DFT results

crystal  symmetry  method  net magnetic moment μ [Bohr magnetons per atom]
ReInBa₂O₆  Fm-3m, cubic  DFT-r2SCAN  0.2
GaInSc₆  P4/mmm, tetragonal  DFT-r2SCAN  0.5
W₃As₄  C2/m, monoclinic  DFT-r2SCAN  0.0
Zr₅YO₁₂  P1, triclinic  DFT-r2SCAN  0.1
EuCuP2O7  P-1  DFT-r2SCAN  0.5
Cu4ZnW5O20  P1  r2SCAN+U  0.0
VTiBa₂S₆  C2/m, monoclinic  DFT-r2SCAN  0.1
FeRbP₃O₉  P1, triclinic  r2SCAN+U  0.0
MoTiGd₂O₈  I-4, tetragonal  DFT-r2SCAN  0.0
V₄Zn₃CaO₁₂  P-1, triclinic  r2SCAN+U  0.2
Co₈Ta₅  R-3m, rhombohedral  DFT-r2SCAN  0.0
EuK₂O₃  C2/c, monoclinic  DFT-r2SCAN  0.8
Zn₆Fe₆Hf  Immm, orthorhombic  DFT-r2SCAN  1.0
NpBaLiSe₃  Cmcm, orthorhombic  r2SCAN+rVV10  0.7
Zn₂FeZr  Cmcm, orthorhombic  DFT-r2SCAN  0.0
MnGeBr₄  C2/m, monoclinic  r2SCAN+U+rVV10  0.0
Ti2Sn  I4/mmm  DFT-r2SCAN  0.0
PtTi₃  Pm-3n, cubic  DFT-r2SCAN  0.1
IrCsP  P4/nmm, tetragonal  r2SCAN+rVV10  0.1
MgV4O8  Cm  r2SCAN+U  0.5
FeNa₂GeF₆  P1, triclinic  r2SCAN+U  0.0
MnZnAc₂O₆  C2/m, monoclinic  r2SCAN+U  0.0
IrNa₂K₂O₄  P2₁/c, monoclinic  DFT-r2SCAN  0.0
Ba4FeIr2O10  Cmc21  r2SCAN+U  0.4